DFT results

Compound & Symmetry & Method & net magnetic moment μ [μB/atom] \\
\hline
TiTa2W3RuOs2Sn & P4/nmm & r²SCAN & 0.00 \\
Cs4PbSnGe2 & I-4 & r²SCAN & 0.00 \\
MnPd9 & P4/m & r²SCAN & 0.72 \\
SiO(SeO3) & P21/c & r²SCAN+rVV10 & 0.00 \\
Ta2IrB2 & P4/mbm & r²SCAN & 0.00 \\
Zr2ZnSi2As2 & P-4m2 & GGA-PBEsol & 0.00 \\
YBi3Mn4O14 & R32 & r²SCAN+U & 0.00 \\
V2GaB & P63/mmc & GGA-PBEsol & 0.00 \\
CuBe30BSe32 & Pmm2 & HSE & 0.00 \\
ordered CdSn0.5Si0.5As2 & I-4 & r²SCAN+rVV10 & 0.00 \\
Bi8Te & Pnma & r²SCAN+rVV10 & 0.00 \\
In & P6_3/mmc & r²SCAN & 0.00 \\